When an ordered monolayer of the phosphonic acid C6H2F5O3P (R-PO(OH)2 → RPO3H* + ½ H2, R = pentafluorophenyl) on clean Pt(111) (grafting density 4.28 molecules/nm², 2 per simulation cell) is calculated with rev-vdW-DF2, the average number of bonds anchoring the adsorbate to the surface is 2 per molecule and the bond length ⟨r(O_mol–Pt_surf)⟩ is 2.18 Å.
When an ordered monolayer of the phosphonic acid C6H7O3P (R-PO(OH)2 → RPO3* + H2, R = phenyl) on clean RuAl(110) surface (grafting density 3.99 molecules/nm², 2 per simulation cell) is calculated with rev-vdW-DF2 (remark: r2SCAN+rVV10's magnetism here may be an artefact), the average number of bonds anchoring the adsorbate to the surface is 4 per molecule, the bond length ⟨r(O_mol–Al_surf)⟩ is 1.86 Å and the bond length ⟨r(O_mol–Ru_surf)⟩ is 2.31 Å.
When an ordered monolayer of the silanetriol C6H8O3Si (O-H* + R-Si(OH)3 → O-Si(OH)2R* + H2O, R = phenyl) on 4H-SiC(0001):OH, with a 1:1 ratio of OH to top-layer Si atoms (grafting density 4.07 molecules/nm², 2 per simulation cell) is calculated with rev-vdW-DF2 (remark: on the hexagonally stacked one of this polytype's two terraces; the silanes aren't cross-linked), the average number of bonds anchoring the adsorbate to the surface is 1 per molecule and the bond length ⟨r(Si_mol–O_surf)⟩ is 1.67 Å.
When an ordered monolayer of the thiol C12H10S (R-SH → RS* + H*, R = biphenyl-4-yl, H* on a surface anion) on clean GaN(10-10) surface (grafting density 4.06 molecules/nm², 2 per simulation cell) is calculated with rev-vdW-DF2, the average number of bonds anchoring the adsorbate to the surface is 1.5 per molecule and the bond length ⟨r(S_mol–Ga_surf)⟩ is 2.41 Å.
We ran rev-vdW-DF2 on an ordered monolayer of the phosphonic acid C6H2F5O3P (R-PO(OH)2 → RPO3H* + ½ H2, R = pentafluorophenyl) on clean TiN(100) surface (grafting density 3.74 molecules/nm², 2 per simulation cell) and found that its average number of bonds anchoring the adsorbate to the surface is 2 per molecule and its bond length ⟨r(O_mol–Ti_surf)⟩ is 2.09 Å.
When an ordered monolayer of the phosphonic acid C7H9O3P (R-PO(OH)2 → RPO3H* + H*, R = benzyl, H* on a surface anion) on bare anatase TiO2(101) (2.58 molecules per nm², 1 per cell) is calculated with rev-vdW-DF2 (remark: protons moved, so the layer isn't quite the equation's product), the average number of bonds anchoring the adsorbate to the surface is 2 per molecule and the bond length ⟨r(O_mol–Ti_surf)⟩ is 1.93 Å.
When an ordered monolayer of the phosphonic acid C6H2F5O3P (R-PO(OH)2 → RPO3H* + ½ H2, R = pentafluorophenyl) on bare Ru(0001) (3.17 molecules per nm², 2 per cell) is calculated with rev-vdW-DF2, the average number of bonds anchoring the adsorbate to the surface is 3 per molecule and the bond length ⟨r(O_mol–Ru_surf)⟩ is 2.24 Å.
When an ordered monolayer of the amine C6H7N (R-NH2 → RNH2*, R = phenyl) on bare W2N(001) crystallizing in the tetragonal β-Mo2N type (grafting density 3.64 molecules/nm², 2 per simulation cell) is calculated with rev-vdW-DF2 (remark: a ring has leant over, and binds through its carbons), the average number of bonds anchoring the adsorbate to the surface is 4.5 per molecule, the bond length ⟨r(C_mol–W_surf)⟩ is 2.37 Å and the bond length ⟨r(N_mol–W_surf)⟩ is 2.33 Å.